DFT results

r2SCAN gives an extra Ga atom in amorphous HfO2 (charge +2, mean over cells' lowest sites) (remark: this method missed its lab check; a learned potential made the glass; charge or spin leaves the guest in some cells) a nearest-neighbor distance of Ga of 1.88 angstrom.